rMS-RPBEl run on LaNiCuAl2 (P4/nmm), (100) surface, 4.2 Å film (remark: doubtful: it includes the strain energy of another functional's geometry) finished: E_surf = 1.23 J/m^2
r2SCAN run on AlTa (No. 194), (10-10) face, 12.6-Å-thick slab finished: E_surf = 2.08 J/m^2
r2SCAN run on InAl4P2As3 (Imm2), (100) surface, 6.0 Å film finished: E_surf = 0.90 J/m^2
r2SCAN run on Ba2LaRhO6 (Fm-3m), (110) surface, 12.0 Å film finished: E_surf = 1.06 J/m^2
PBEsol run on HgCdMg2Se4 (No. 8), (010) face, 6.4-Å-thick slab finished: E_surf = 0.41 J/m^2
r2SCAN run on GaIn4Te5 (No. 71), (010) face, 9.2-Å-thick slab finished: E_surf = 0.22 J/m^2
r2SCAN run on IrBaSbO6 (No. 149), (11-20) face, 5.3-Å-thick slab finished: E_surf = 0.93 J/m^2
HSE06 run on orthorhombic CrB, (100) face, 5.8-Å-thick slab (remark: doubtful: it includes the strain energy of another functional's geometry) finished: E_surf = 4.52 J/m^2
PBEsol run on GaCuZr (No. 216), (110) face, 12.5-Å-thick slab finished: E_surf = 2.12 J/m^2
r2SCAN run on AlLiSi2O6 (No. 15), (001) face, 4.9-Å-thick slab finished: E_surf = 1.63 J/m^2
MACE-MPA-0 (machine-learned potential) run on Ti3HfC2N2 (No. 160), (11-20) face, 7.7-Å-thick slab finished: E_surf = 2.91 J/m^2
PBEsol+SOC run on L12 InPt3, (111) face, 6.9-Å-thick slab (remark: doubtful: it includes the strain energy of another functional's geometry) finished: E_surf = 1.57 J/m^2
LDA run on PdCoZr4 (No. 124), (101) face, 8.2-Å-thick slab (remark: doubtful: it includes the strain energy of another functional's geometry) finished: E_surf = 2.17 J/m^2
r2SCAN run on Ca7Pd2Au2 (Imm2), (010) surface, 7.6 Å film finished: E_surf = 0.77 J/m^2
r2SCAN run on Al4Ni2NbTa (No. 8), (010) face, 3.8-Å-thick slab finished: E_surf = 1.68 J/m^2
r2SCAN run on AlGaFe3 (No. 166), (10-11) face, 8.3-Å-thick slab (remark: doubtful) finished: E_surf = 1.81 J/m^2
r2SCAN run on RuTa8 (No. 139), (110) face, 13.8-Å-thick slab finished: E_surf = 2.74 J/m^2
WC run on Al2GeO5 (No. 63), (001) face, 9.4-Å-thick slab (remark: doubtful: it includes the strain energy of another functional's geometry) finished: E_surf = 1.71 J/m^2
r2SCAN run on ZnLiKTe2 (No. 12), (100) face, 12.0-Å-thick slab finished: E_surf = 0.33 J/m^2
PBEsol run on Ga2Au8Sc (No. 12), (001) face, 13.0-Å-thick slab finished: E_surf = 0.95 J/m^2
SevenNet-0 (machine-learned potential) run on Co7Ir (No. 166), (11-20) face, 5.1-Å-thick slab finished: E_surf = 2.54 J/m^2
HSE06 run on TlLaSSe (No. 160), (11-20) face, 4.3-Å-thick slab finished: E_surf = 0.43 J/m^2
MS-PBEl run on GaIr2W (No. 123), (110) face, 10.0-Å-thick slab (remark: doubtful: it includes the strain energy of another functional's geometry) finished: E_surf = 2.75 J/m^2
LDA run on Al2Cu5Si (No. 139), (100) face, 7.5-Å-thick slab (remark: doubtful: it includes the strain energy of another functional's geometry) finished: E_surf = 1.46 J/m^2